{"formula": "Ru2CoCuAl2", "sg": "P4/mmm", "case": "(110) surface, 8.2 Å film", "xc": "r²SCAN+rVV10", "γ_surf [J/m^2]": 2.5}
{"formula": "Ir₃Ga₂Al", "sg": "P4/mmm, no. 123", "xc": "PET-MAD-S 1.6 (machine-learned potential)", "remark": "without LO-TO splitting", "top zone-centre optical mode [1/cm]": 377}
{"formula": "(001)-oriented YAgSe₂ surface", "sg": "P2₁2₁2₁, no. 19", "case": "6.8 Å film", "xc": "r2SCAN", "γ_surf [J/m^2]": 0.5}
{"formula": "Fe4Ge", "case": "(110) film, about 9 Å thick, with Co for the outermost Fe", "xc": "HSEsol", "N(E) within ~0.2 eV of E_F [states/eV per atom]": 0.342, "DOS spin polarization near E_F [%]": -11.67, "largest local spin magnetic moment μ_spin [Bohr magnetons]": 3.115}
{"formula": "GeGaSbSe", "sg": "P3m1, no. 156", "case": "two-dimensional (2D) nanosheet, 2 layers", "xc": "HSE06+D3", "avg. NN distance r_NN [Å]": 2.495, "vertical height h between the lowest and highest atoms [Å]": 12.94, "average spacing between adjacent layers [Å]": 8.189}
{"formula": "Mg₇ScRh₂Ag₆", "sg": "I4mm, no. 107", "xc": "PET-MAD-S 1.6 (machine-learned potential)", "G_VRH [GPa]": 37.80, "E_VRH [GPa]": 97.59, "largest normal-mode wavenumber at the simulation cell's Brillouin-zone center [1/cm]": 311.0, "alloy formation enthalpy from the P4/mmm parent compounds Sc₄RhAg₃ and Mg₄RhAg₃ [meV atom⁻¹]": -33.15, "VRH Poisson's ratio": 0.291, "longitudinal sound velocity v_l (polycrystalline) [km s⁻¹]": 4.468}
{"formula": "MnNiS₄", "sg": "C2/m, no. 12", "case": "two-dimensional (2D) nanosheet, 2 layers", "xc": "PBEsol+SOC", "N(E) within ~0.2 eV of E_F [states/eV per atom]": 0.395, "largest local spin magnetic moment μ_spin [Bohr magnetons]": 2.729, "largest single-atom μ_orb (magnitude) [Bohr magnetons]": 0.003}
{"formula": "(10-10)-oriented LaScCu₄ surface", "sg": "P6/mmm, no. 191", "case": "11.0 Å film", "xc": "HISS", "remark": "doubtful: it includes the strain energy of another functional's geometry", "γ_surf [J/m^2]": 1.3}
{"formula": "Sc₄CoZnGa₂", "sg": "R-3m, no. 166", "case": "cadmium on the zinc site, 1 in 4", "xc": "PBEsol+DMFT", "largest long-lived d-shell local moment in the paramagnetic state [Bohr magnetons]": 0.809, "max. instantaneous d moment [Bohr magnetons]": 1.609}
{"formula": "Ba2CuO3", "sg": "Immm", "xc": "r²SCAN+rVV10", "formation energy from the elements [eV per atom]": -2.2}
{"formula": "Zr₂PtAu₃", "sg": "P4mm, no. 99", "xc": "HSE06", "N(E) within ~0.4 eV of E_F [states/eV per atom]": 0.280}
{"formula": "(100)-oriented NbWMo₃ surface", "sg": "I4mm, no. 107", "case": "6.3 Å film", "xc": "PBEsol", "theoretical VBM–CBM gap [eV]": 0.0}
{"formula": "(010)-oriented ScWO₄ surface", "sg": "Cmmm, no. 65", "case": "10.4 Å film", "xc": "HSE06", "remark": "doubtful: it includes the strain energy of another functional's geometry", "γ_surf [J/m^2]": 0.8}
{"formula": "BeZnS₂", "sg": "Pna2₁, no. 33", "case": "antimony on the zinc site, 1 in 8", "xc": "HSEsol", "theoretical widest band gap in the vicinity of the Fermi level [eV]": 1.104, "theoretical HOMO-LUMO gap [eV]": 1.104, "net spin magnetic moment per cell [Bohr magnetons]": 1, "largest local spin magnetic moment μ_spin [Bohr magnetons]": 0.324}
{"formula": "SiO₂ (silicon dioxide)", "sg": "P-1, no. 2", "case": "platinum on the silicon site (site 1 of 2), 1 in 12", "xc": "DD-RSH-CAM", "theoretical HOMO-LUMO gap [eV]": 4.994, "net spin magnetic moment per cell [Bohr magnetons]": 2, "largest local spin magnetic moment μ_spin [Bohr magnetons]": 0.989}
{"formula": "ScGaAl", "sg": "Pnma, no. 62", "xc": "BEEF-vdW", "N(E) within ~0.4 eV of E_F [states/eV per atom]": 0.560}
{"formula": "CeScSb", "sg": "I4/mmm", "xc": "HSE06", "theoretical VBM–CBM gap [eV]": 0.0}
{"formula": "ScPt₆Al", "sg": "P4/mmm, no. 123", "case": "gallium on the platinum site (next to 4 Al and 8 Pt), 1 in 24", "xc": "r2SCAN", "a [Å]": 3.967, "length of lattice vector c [Å]": 7.741, "average distance from the dopant site to its 12 nearest neighbors [Å]": 2.750, "relative variation of the volume per atom [%]": -0.059}
{"formula": "(101)-oriented Pd₅Ni surface", "sg": "P4/mmm, no. 123", "case": "10.6 Å film", "xc": "r2SCAN", "magnetic moment per atom [Bohr magnetons per atom]": 0.5}
{"formula": "Y6TaNbO14", "sg": "C2", "xc": "HSE06", "theoretical VBM–CBM gap [eV]": 4.7}
{"formula": "Mg₂RuH₆", "sg": "Fm-3m, no. 225", "xc": "HSE06", "a [Å]": 6.587, "mass per unit volume [g/cm3]": 3.619, "avg. NN distance r_NN [Å]": 1.815, "closest atom–atom distance [Å]": 1.668}
{"formula": "(11-20)-oriented ScHf₂N₃ surface", "sg": "P-3m1, no. 164", "case": "9.5 Å film", "xc": "PBEsol", "theoretical VBM–CBM gap [eV]": 0.0}
{"formula": "InGa₆P₇", "sg": "R3m, no. 160", "case": "neutral gallium vacancy (site 6 of 6), 42-atom cell", "xc": "SCAN+rVV10", "remark": "doubtful: the moment doesn't fit the electron count, so bands are partly filled on this k-mesh", "net spin magnetic moment per cell [Bohr magnetons]": 2.111, "largest local spin magnetic moment μ_spin [Bohr magnetons]": 0.242}
{"formula": "IrBiP", "sg": "P2₁/c, no. 14", "xc": "r2SCAN", "a [Å]": 6.418, "b-axis lattice constant [Å]": 6.315, "length of lattice vector c [Å]": 6.389, "mass per unit volume [g/cm3]": 12.00, "avg. NN distance r_NN [Å]": 2.453, "conventional unit cell angle β [degrees]": 112.5}
{"formula": "Ti₅Mo₃N₄", "sg": "Pmm2, no. 25", "case": "niobium on the molybdenum site (site 1 of 3), 1 in 6", "xc": "PBEsol", "N(E) within ~0.4 eV of E_F [states/eV per atom]": 0.675}
{"formula": "(100)-oriented AgInBi surface", "sg": "Immm, no. 71", "case": "4.2 Å film", "xc": "r²SCAN+SOC", "remark": "doubtful: it includes the strain energy of another functional's geometry", "γ_surf [J/m^2]": 0.5}
{"formula": "(10-10)-oriented Mg₂Ag₃In surface", "sg": "P-3m1, no. 164", "case": "8.1 Å film", "xc": "PET-OMAD-S (machine-learned potential)", "γ_surf [J/m^2]": 0.9}
{"formula": "InSb2Se", "sg": "P-1", "case": "(010) surface, 13.9 Å film", "xc": "LDA", "theoretical VBM–CBM gap [eV]": 0.8}
{"formula": "Ni₂Ge (dinickel germanide)", "sg": "P-62m, no. 189", "xc": "PBEsol", "N(E) within ~0.4 eV of E_F [states/eV per atom]": 0.501}
{"formula": "TaNb₁₂Sb₃", "sg": "Pmmm, no. 47", "case": "neutral niobium vacancy (site 1 of 5), 32-atom cell, from the pure elements", "xc": "PET-OMat-S (machine-learned potential)", "formation energy [eV]": 2.9}
{"formula": "Co₂Al₅", "sg": "P6₃/mmc, no. 194", "case": "mercury on the aluminum site (next to 6 Al and 6 Co), 1 in 20", "xc": "r2SCAN", "N(E) within ~0.4 eV of E_F [states/eV per atom]": 0.330}
{"formula": "InAl₅Sb₆", "sg": "Pm, no. 6", "xc": "DD-r²SCANH", "theoretical widest band gap in the vicinity of the Fermi level [eV]": 1.756, "theoretical HOMO-LUMO gap [eV]": 1.756}